wurtzite BeS (P63mc) (at 5 GPa) was studied in PBE, where its change in volume equals -4.767 %.

Within PBEsol, yttrium orthotantalate (P-4m2) (under 2 GPa pressure) is found to have a change in volume of -1.044 %.